DFT results

Crystal & System & Method & Remark & ΔE‡ from the separately adsorbed reactants [eV] \\
\hline
acac(ads) + HCOOH(ads) → Hacac(ads) + HCOO(ads) on Co(0001) & Hacac: acetylacetone (enol), acac: acetylacetonate & rev-vdW-DF2 & this method missed its lab check & 0.50 \\
conversion of adsorbed CHCHCCHO and adsorbed oxygen into adsorbed CHCHCCO and adsorbed OH on Ru(10$\bar{1}$5) & - & rev-vdW-DF2 & this method missed its lab check & 1.85 \\
the reaction CH2C(O)CHNCH* + O* → CH2C(O)CHNC* + OH* on Cu(111) & - & rev-vdW-DF2 & this method missed its lab check & 0.33 \\
the reaction TiBr4* + AlCl2* → AlBrCl2* + TiBr3* on Al-terminated γ-TiAl(110) & - & r2SCAN+rVV10//rev-vdW-DF2 & the same calculation in rev-vdW-DF2 missed its lab check; the slab's lower magnetic state isn't used & 0.36 \\
the reaction TaCl5* + AlH3* → AlH3Cl* + TaCl4* on Al-terminated Al3Ta(110) & - & rev-vdW-DF2 & this method missed its lab check & 0.57 \\
elementary step WCl$_{2}$(ads) + H(ads) → WCl(ads) + HCl(ads) on tetragonal WSi$_{2}$(112) with Si termination & - & optB88-vdW//rev-vdW-DF2 & the same calculation in rev-vdW-DF2 missed its lab check & 1.69 \\
Langmuir–Hinshelwood step WCl$_{5}$* + AlH$_{3}$Cl* → WHCl$_{5}$* + AlH$_{2}$Cl* on W(110) & - & RPBE//rev-vdW-DF2 & the barrier may be far too high, as the path may not begin at the reactant's lowest pose; only an estimate, as no saddle converged & 2.17 \\
conversion of adsorbed CH$_{3}$CH and adsorbed oxygen into adsorbed CH$_{2}$CH and adsorbed OH on Mo(110) & - & RPBE//rev-vdW-DF2 & - & 1.36 \\
the reaction Ir(MeCp)* + O* → Ir(cyclo[C(CH2)CHCHCHCH])* + OH* on Ir(111) & - & rev-vdW-DF2 & this method missed its lab check; the barrier may be too low, as DFT didn't follow the whole path & 1.27 \\
the reaction RuHCl(CO)3* + H* → RuCl(CO)3* + H2* on Al-terminated RuAl(100) & - & RPBE//rev-vdW-DF2 & - & 1.41 \\
reaction Mo((CH3)3CNH)(NH2)* + H* → Mo(NH2)* + (CH3)3CNH2* on Mo/N-terminated β-Mo2N(001) & - & rev-vdW-DF2 & this method missed its lab check; the program warned about an electronic state; only an estimate, as no saddle converged & 1.77 \\
surface reaction Me-amd(ads) + H$_{2}$O$_{2}$(ads) → HMe-amd(ads) + OOH(ads) on Rh(111) & HMe-amd: N,N'-dimethylacetamidine, Me-amd: N,N'-dimethylacetamidinate & r2SCAN+rVV10//rev-vdW-DF2 & the same calculation in rev-vdW-DF2 missed its lab check; the slab's lower magnetic state isn't used; further bonds break past the saddle; the top lies below the separated reactants or products & -0.03 \\
reaction TiBr4* + SiCl3* → TiBr3* + SiBrCl3* on Si-terminated C49-TiSi2(021) (axes a < c < b) & - & optB88-vdW//rev-vdW-DF2 & the same calculation in rev-vdW-DF2 missed its lab check; the path may rise further; only an estimate, as no saddle converged; further bonds break past the saddle; the top lies below the separated reactants or products & -0.06 \\
the reaction NH3* + O* → NH2* + OH* on Si-terminated CoSi2(111) & - & rev-vdW-DF2 & this method missed its lab check; a lower minimum lies just before the saddle; the top lies below the separated reactants or products & -0.33 \\
the reaction Ti(Cp)* + H* → Ti* + CpH* on Si-terminated TiSi(210) (axes b < c < a) & - & rev-vdW-DF2 & this method missed its lab check; a lower minimum lies just before the saddle; only an estimate, as no saddle converged & 2.81 \\
reaction TiCpCl3* + Al* → TiCpCl2* + AlCl* on Al-terminated Al3Ti(110) & - & rev-vdW-DF2 & this method missed its lab check; a lower path, on which other bonds change too, may exist; a lower minimum lies just before the saddle & 0.42 \\
surface reaction Al(C$_{2}$H$_{5}$)$_{3}$Cl(ads) + Rh(PF$_{3}$)$_{2}$(ads) → Al(C$_{2}$H$_{5}$)$_{2}$Cl(ads) + Rh(C$_{2}$H$_{5}$)(PF$_{3}$)$_{2}$(ads) on Al/Rh-terminated RhAl(110) & - & r2SCAN+rVV10//rev-vdW-DF2 & the same calculation in rev-vdW-DF2 missed its lab check; only an estimate, as no saddle converged; further bonds break past the saddle & 1.11 \\
conversion of adsorbed CH$_{3}$CH and adsorbed oxygen into adsorbed CH$_{3}$C and adsorbed OH on Ni(111) & - & r2SCAN+rVV10//rev-vdW-DF2 & the same calculation in rev-vdW-DF2 missed its lab check & 1.12 \\
surface reaction AlH(CH$_{3}$)$_{2}$(ads) + ScI$_{3}$(ads) → AlH(CH$_{3}$)$_{2}$I(ads) + ScI$_{2}$(ads) on Al/Sc-terminated Al$_{3}$Sc(111) & - & rev-vdW-DF2 & this method missed its lab check; the saddle is only one stage's, and another may be higher; DFT didn't follow the whole path; the top lies below the separated reactants or products & 0.78 \\
step RuH$_{2}$* + H* → RuH* + H$_{2}$* on the Ru/Si-terminated (110) facet of RuSi in the CsCl structure & - & r2SCAN+rVV10//rev-vdW-DF2 & the same calculation in rev-vdW-DF2 missed its lab check; the path may rise further; only an estimate, as no saddle converged & 0.65 \\
the reaction IrF6* + AlCl3* → IrF5* + AlCl3F* on Al/Ir-terminated IrAl(110) & - & r2SCAN+rVV10//rev-vdW-DF2 & the same calculation in rev-vdW-DF2 missed its lab check; the surface itself rearranges; only an estimate, as no saddle converged & 0.33 \\